{"formula": "H interstitial in amorphous In-Ga-O (In:Ga = 1:1)", "case": "average over sites", "xc": "HSE06 (relaxed in HSE06)", "remark": "a learned potential made the glass; not checked against measurements; leaves out levels buried in the valence band, so may be too shallow; some of its traps are shallow in r2SCAN, and may ionise in a larger cell", "filled Kohn-Sham defect level relative to the conduction band minimum (charge -1, as a hydroxyl beside two trapped electrons) [eV]": -1.17}
{"formula": "amorphous HfO2 film surface with an areal OH density of 6.7/nm²", "case": "reaction [CH3O3S]* + Hf(NMe2)4 → NMe2* + [CH3O3S]Hf(NMe2)3* (Hf(NMe2)4 = tetrakis(dimethylamido)hafnium) at a full inhibitor layer of methanesulfonic acid (bound by MeSO3H + OH* → CH3SO3* + H2O; 4.2 per nm²), 1.19 nm² supercell", "xc": "ωB97M-V//r2SCAN+rVV10", "remark": "not checked against measurements; from a constrained structure, not a true saddle; one patch of a glass that a learned potential made; the constraint may raise the top", "transition-state level, with the zero of energy at the separated reactants [eV]": 0.81, "energy barrier with respect to the adsorbed state [eV]": 1.86}
{"formula": "dissociation of adsorbed Ta(NH2)F5 to adsorbed TaF5 and NH2 on N-terminated ε-TaN(10-11)", "xc": "r2SCAN+rVV10//rev-vdW-DF2", "remark": "this method puts whole depositions too far uphill; a bond is so stretched that an adsorbate may be little more than its pieces", "ΔrE for separately adsorbed species [eV]": -1.16}
{"formula": "otherwise hydrogen-terminated Si(110) surface", "case": "reaction AsCl3(g) → AsCl2* + Cl* (dissociative adsorption) at two bonded surface atoms (bare Si and bare Si), 1.25 nm² surface cell", "xc": "HSE06-D3(BJ)//r2SCAN+rVV10 with a CCSD(T) cluster correction", "remark": "not checked against measurements", "ΔE_ads before reaction (negative if bound) [eV]": -0.53, "overall reaction energy, from the separated reactants to the product [eV]": -3.34}
{"formula": "Ru(0001) (clean surface)", "case": "reaction Ta(NMe2)5 → C10H29N5Ta* + H* (by C-H scission; Ta(NMe2)5 = pentakis(dimethylamido)tantalum) at a full inhibitor layer of acetic acid (bound by AcOH → C2H3O2* + ½ H2; 7.6 per nm²), less one molecule per cell,, at a gas pressure of 10 Pa, in a 1.57 nm² simulation cell", "xc": "transition-state theory on r2SCAN+rVV10", "remark": "not checked against measurements; a product has no bond to the surface, and might desorb; assumes that the H is carried off; with estimated vibrations", "log10(net TOF / s⁻¹) at 150 °C, without competing reactions": -19.2, "log10(net TOF / s⁻¹) at 250 °C, without competing reactions": -16.8, "log10(net TOF / s⁻¹) at 350 °C, without competing reactions": -15.1}
{"formula": "amorphous In-Ga-Zn-O (In:Ga:Zn = 3:1:2)", "case": "In atom (bonded to 5 O; 3.22 Å from the defect) at an O vacancy (charge 0; the missing O was bonded to 2 In and 2 Zn; nearest metals Zn at 1.7 Å, In at 2.0 Å, Zn at 2.3 Å, In at 2.5 Å and In at 3.2 Å)", "xc": "HSE06 on r2SCAN geometries", "remark": "such values missed their lab check, which had only other elements; a learned potential made the glass; it may ionize in a larger cell", "¹¹⁵In NMR quadrupolar coupling parameter C_Q [MHz]": -325}
{"formula": "gallium phosphide", "case": "silicon substituting for gallium, charge +1, atom: Ga with 4 P at 2.35 to 2.40 Å, 3.9 Å from the defect", "xc": "PBEsol ΔSCF on r2SCAN geometries", "remark": "such values missed their lab check, which had only other elements", "ΔEB(Ga 2p) relative to the perfect crystal [eV]": 0.32}
{"formula": "isolated Mo⁰–In⁰ atom pair", "case": "lowest potential curve found, separated-atom asymptote set to zero", "xc": "scalar-relativistic PBE0", "remark": "not checked against measurements", "potential energy of interaction with the atoms 0.35 Å apart [eV]": 8197.9, "potential energy of interaction with the atoms 0.4 Å apart [eV]": 5620.1, "potential energy of interaction with the atoms 0.45 Å apart [eV]": 4008.0, "potential energy of interaction with the atoms 0.5 Å apart [eV]": 2963.5, "potential energy of interaction with the atoms 0.6 Å apart [eV]": 1704.3, "potential energy of interaction with the atoms 0.7 Å apart [eV]": 996.8}
{"formula": "bare Cu(111) slab", "case": "C atom (in CH3O; bonded to 3 H and O) of reacted Ge(OMe)4 (split into C3H9GeO3 (on Cu) and CH3O (on Cu)), coverage 1.14 × 10¹⁴ cm⁻²", "xc": "RPBE ΔSCF on r2SCAN+rVV10 geometries", "remark": "its lab check passed, but had no case like this; other products may be lower", "C 1s binding energy (referenced to the Fermi level, calibrated to one measured line) [eV]": 285.81}
{"formula": "B-O bond-breaking step in the acid hydrolysis of borosilicate glass by aqueous H3O⁺ (cluster model B(OH)2-OSi(OH)3)", "case": "1 further explicit water, etchant at 1 mol/L, associative path", "xc": "ωB97M-V/SMD//B3LYP-D4", "remark": "this method missed its lab check; with so few waters the separated reactants lie too high, so the etchant seems too reactive", "complexation free energy at 25 °C (reactant complex minus separated reactants) [kJ mol⁻¹]": 20.1, "first transition-state free energy referenced to the reactants at infinite separation (boron–oxygen bond formation, 25 °C) [kJ mol⁻¹]": 56.2, "free-energy difference at 25 °C (first intermediate, an adduct, minus separated reactants) [kJ mol⁻¹]": 49.0, "free energy of intermediate 2 (an adduct) with respect to the isolated reactants at 25 °C [kJ mol⁻¹]": 71.6, "ΔG‡ for B-O cleavage with H transfer via TS3 measured from the separated reactants at 25 °C [kJ mol⁻¹]": 73.6, "G(product complex) − G(separated reactants) at 25 °C [kJ mol⁻¹]": 32.6}
{"formula": "amorphous TiO2 with 4.1 OH per nm²", "case": "reaction [C5H5N]H* + HfCl4 → [C5H5N]HfCl3* + HCl at a full inhibitor layer of pyridine (bound by pyridine + H* → C5H6N*; 1.4 per nm²), less one molecule per cell,, 1.46 nm² cell, gas at 10 Pa", "xc": "transition-state theory on ωB97M-V//r2SCAN+rVV10", "remark": "not checked against measurements; one patch of a glass that a learned potential made; with estimated vibrations", "log10(net TOF / s⁻¹) at 150 °C, without competing reactions": -22.8, "log10(net TOF / s⁻¹) at 250 °C, without competing reactions": -15.9, "log10(net TOF / s⁻¹) at 350 °C, without competing reactions": -11.3}
{"formula": "reaction MoO2(acac)2* → MoO(acac)2* + O* on Mo(110) precovered with 3.4 C2H5 per nm²", "case": "1.75 nm² cell, acac: acetylacetonate", "xc": "rev-vdW-DF2", "remark": "this method missed its lab check on clean surfaces' barriers", "Ea from the adsorbed reactant [eV]": 0.69, "energy of the activated complex relative to the reactant in the gas phase [eV]": -4.35}